[r2SCAN on r2SCAN+rVV10 geometries] hydroxylated monoclinic HfO₂(001) surface (7.6 bridging OH/nm²), C atom (bonded to 3 H and N; one of 6 alike) of intact adsorbed HfCp(NMe2)3, at a coverage of 0.95/nm² (remark: partly dissociated, with a bond stretched by over 18%; at best metastable, as a reacted form is lower): Bader charge of C (ground state) = 0.33 e, Bader charge of C (with the core hole, counting its charge) = -0.76 e, adsorbate's gain of Bader electrons with the core hole (which overstates the charge transfer) = 0.15, range of the initial-state C 1s shifts over the like atoms (highest less lowest) = 0.83 eV
[r2SCAN on r2SCAN+rVV10 geometries] low-cristobalite SiO₂ (101) facet terminated by single silanols at 4.9/nm², C atom (bonded to 3 H and O; one of 5 alike) of intact adsorbed Ta(OMe)5, at a coverage of 0.61/nm²: Bader charge of C (ground state) = 0.53 e, Bader charge of C (with the core hole, counting its charge) = -0.54 e, adsorbate's gain of Bader electrons with the core hole (which overstates the charge transfer) = 0.06, range of the initial-state C 1s shifts over the like atoms (highest less lowest) = 0.41 eV
[r2SCAN] 4H-silicon carbide, interstitial fluorine next to vanadium substituting for silicon, 4H polytype, charge 0, on the Si site with 4 C at 1.89 to 1.90 Å, atom: C with 3 Si at 1.86 to 1.93 Å, 1 V at 1.97 Å and 1 F at 2.28 Å, 2.0 Å from the defect: Bader charge of C (ground state) = -2.27 e, change in the Bader charge of C (from the perfect crystal) = 0.46 e
[r2SCAN on r2SCAN+rVV10 geometries] beta-Si₃N₄ (0001) (clean surface), C atom (bonded to 3 H and N; C-N 1.48 Å; one of 4 alike) of intact adsorbed ZrCp(NMe2)3, at a coverage of 0.67/nm² (remark: the surface is metastable, as it has a lower form; partly dissociated, with a bond stretched by over 18%): Bader charge of C (ground state) = 0.27 e, Bader charge of C (with the core hole, counting its charge) = -0.80 e, adsorbate's gain of Bader electrons with the core hole (which overstates the charge transfer) = 0.15, range of the initial-state C 1s shifts over the like atoms (highest less lowest) = 0.32 eV